First-principles data

compound, space group, functional, vibrational Helmholtz free energy at 50 K [meV/atom], vibrational Helmholtz free energy at 100 K [meV/atom], vibrational Helmholtz free energy at 200 K [meV/atom], vibrational Helmholtz free energy at 298 K [meV/atom], vibrational Helmholtz free energy at 600 K [meV/atom], vibrational Helmholtz free energy at 1000 K [meV/atom]
SrAg2SiSe3S, P1, r2SCAN+rVV10, 28, 21, -4, -41, -195, -459
tetragonal Pd₂La₂O₅, "P4₂/m, #84", r2SCAN meta-GGA, 56, 54, 43, 24, -73, -258